{"compound": "monoclinic ZrO2", "space_group": "P21/c", "system": "Sr on Zr's site, charge -1, spin 1/2, about C1 symmetry, nucleus: Zr with 7 O at 2.05 to 2.26 Å, 6.83 Å from the atom with the most spin", "method": "HSE06", "remark": "this charge is never the stable one; the isotropic part is numerically unsure by about 3 MHz; the isotropic part lacks core polarization", "principal ⁹¹Zr hyperfine value (smallest in size) [MHz]": -1.32, "principal ⁹¹Zr hyperfine value (middle in size) [MHz]": -1.39, "principal ⁹¹Zr hyperfine value (largest in size) [MHz]": -2.09}